When gaseous InMe(NEtMe) (name: (ethylmethylamido)(methyl)indium) is calculated with ωB97M-V//ωB97X-D3(BJ), the In 5s share of the extra electron's orbital in the relaxed anion is 35 %, the In 5p share of the extra electron's orbital in the relaxed anion is 33 %, the C 2p share of the extra electron's orbital in the relaxed anion is 18 %, the share of the extra electron's orbital in the relaxed anion that lies outside the free atoms' occupied shells is 4 % and the root-mean-square radius of the extra electron's orbital in the relaxed anion is 2.2 Å. When gaseous InCl2Br (name: bromodichloroindium) is calculated with ωB97M-V//ωB97X-D3(BJ), the In 5s share of the extra electron's orbital in the relaxed anion is 39 %, the Cl 3p share of the extra electron's orbital in the relaxed anion is 21 %, the In 5p share of the extra electron's orbital in the relaxed anion is 20 %, the Br 4p share of the extra electron's orbital in the relaxed anion is 13 %, the share of the extra electron's orbital in the relaxed anion that lies outside the free atoms' occupied shells is 6 % and the root-mean-square radius of the extra electron's orbital in the relaxed anion is 2.2 Å. We ran ωB97M-V//ωB97X-D3(BJ) on gaseous InMe(NH2) (name: amido(methyl)indium) (remark: a structure keeps a stray imaginary mode) and found that its In 5s share of the extra electron's orbital in the relaxed anion is 35 %, its In 5p share of the extra electron's orbital in the relaxed anion is 30 %, its C 2p share of the extra electron's orbital in the relaxed anion is 18 %, its H 1s share of the extra electron's orbital in the relaxed anion is 4 %, its share of the extra electron's orbital in the relaxed anion that lies outside the free atoms' occupied shells is 6 % and its root-mean-square radius of the extra electron's orbital in the relaxed anion is 2.2 Å. When gaseous InF2 (name: indium difluoride) is calculated with ωB97M-V//ωB97X-D3(BJ), the In 5s share of the extra electron's orbital in the relaxed anion is 58 %, the F 2p share of the extra electron's orbital in the relaxed anion is 24 %, the In 5p share of the extra electron's orbital in the relaxed anion is 12 %, the share of the extra electron's orbital in the relaxed anion that lies outside the free atoms' occupied shells is 5 % and the root-mean-square radius of the extra electron's orbital in the relaxed anion is 1.9 Å.